First-principles data

Q: What does r2SCAN+rVV10 give for a (210) slab of FeSi-type SbZr?
A: The workfunction is 4.32 eV.

Task: estimate the r2SCAN+U result for triclinic Ba2CoO9S3 in #2.
Answer: V/N 15.8 Å^3/atom

Q: What does r2SCAN give for Fe2CrAl in F-43m?
A: The net magnetization is 0.43 μ_B/atom.
As measured, Fe2CrAl (L2_1, Fm-3m) has a saturation moment per atom of 0.417 μB.

Task: estimate the Boltzmann equation in the hybrid HSE06 result for InAl3P4 in P-43m.
Answer: off-diagonal fraction κ_OD/κ_L at 300 K from phonon Boltzmann transport at the HSE06 level 0.65 %, κ_L,max/κ_L,min at 300 K (HSE06, BTE) 1.00, lattice thermal conductivity along the least conductive direction at 300 K (BTE, HSE06) 36.30 W m-1 K-1, HSE06-BTE average phonon linewidth normalized by frequency at 300 K 0.40 %, HSE06-BTE ⟨κ_l⟩ at 300 K 36.30 W m-1 K-1 and average lattice thermal conductivity at 300 K for a grain size of 20 nm (HSE06) 6.43 W m-1 K-1

Task: estimate the r2SCAN's bands fitted to HSE06's (with spin-orbit coupling) result for orthorhombic GeSe2Sr in #26.
Answer: energy gap E_g of the band structure used, at the HSE06+SOC level 1.09 eV

Q: What does r2SCAN+U give for tetragonal CuMg30MnO32 in #123?
A: The V/N is 9.4 Å^3/atom.

Q: What does r2SCAN+rVV10 give for monoclinic AgKTe3Zr in #11?
A: The net magnetization is 0.00 μ_B/atom.

Q: What does r2SCAN give for triclinic Cu2SSiTe3Zn in #1?
A: The E_f is -0.31 eV/atom.